formula & space group & case & method & hole mass (harmonic mean over directions) [m_e] \\
\hline
SbScSe$_{2}$Te & R3m & - & DFT-LDA & 0.500 \\
alpha-cristobalite silicon(IV) oxide & P4$_{1}$2$_{1}$2 & at a pressure of 1.5 GPa & DFT (PBEsol) & 2.012 \\